Calculated properties

* wurtzite CdSe, Y incorporated on the Cd sublattice: r²SCAN+rVV10 with HSE06 band edges + a hydrogenic model with r²SCAN's band mass (remark: spin-orbit coupling matters here, and is left out; this method missed its lab check) ε(+/0) − E_v 1.57 eV, E_c − ε(+/0) 0.02 eV
* SH substituting for Se in freestanding monolayer 2H-WSe2: r²SCAN+rVV10 (remark: such values missed their lab check) ε(+/0) − E_v 1.08 eV, E_c − ε(+/0) 0.62 eV, absolute (+1/0) transition level (vacuum level = 0) -4.26 eV, ε(0/-) − E_v 1.95 eV, E_c − ε(0/-) -0.25 eV, absolute (0/-1) transition level (vacuum level = 0) -3.39 eV
* vanadium-on-zirconium defect in a suspended monolayer of 1T-ZrSe2: dielectric-dependent range-separated hybrid r²SCAN (remark: such values missed their lab check) ε(-/2-) − E_v 1.48 eV, E_c − ε(-/2-) 0.34 eV, absolute (-1/-2) transition level (vacuum level = 0) -5.02 eV
* Hf on Mo's site beside a vacancy of S in free-standing monolayer 2H-MoS2: dielectric-dependent range-separated hybrid r²SCAN (remark: such values missed their lab check) ε(+/0) − E_v 0.23 eV, E_c − ε(+/0) 2.52 eV, absolute (+1/0) transition level (vacuum level = 0) -6.43 eV, ε(0/-) − E_v 1.19 eV, E_c − ε(0/-) 1.56 eV, absolute (0/-1) transition level (vacuum level = 0) -5.46 eV